Simulation summary

According to ωB97M-V//ωB97X-D3(BJ), the gas-phase ligand exchange Ir(acac)(cod) + SiH(CH3)3 → IrH(cod) + Si(CH3)3(OC(CH3)(CHC(CH3)(O))) (acac: acetylacetonate, cod: 1,5-cyclooctadiene) (remark: not checked against measurements; one step's saddle wasn't found in DFT) has a TS enthalpy at 298 K relative to separated reactants (singlet pathway, step 2 of 2) of 87.4 kJ mol⁻¹.